Computed values

According to r2SCAN+rVV10, Y2ZnAlSiAsO2 (space group R3m) has a bulk modulus of 101 GPa.
At the Boltzmann equation in r2SCAN+rVV10, with Be's mass set to 28.1 level, chalcopyrite BeSiAs2 (temperature: 300, mass of: Be, mass: 28.1) shows a share of the lattice thermal conductivity that is tunnelling between modes at 300 K by the Boltzmann equation in r2SCAN, with one element's mass changed of 0.54 %, a share of the heat-carrying phonons' scattering that is by four-phonon collisions at 300 K by the Boltzmann equation in r2SCAN, with one element's mass changed of 9.2 %, a free path beyond which half of the heat is carried at 300 K by the Boltzmann equation in r2SCAN, with one element's mass changed of 573.9 nm, a lattice thermal conductivity along a at 300 K by the Boltzmann equation in r2SCAN, with one element's mass changed of 96.87 W/(m K), a lattice thermal conductivity along b at 300 K by the Boltzmann equation in r2SCAN, with one element's mass changed of 96.87 W/(m K) and a lattice thermal conductivity along c at 300 K by the Boltzmann equation in r2SCAN, with one element's mass changed of 97.95 W/(m K).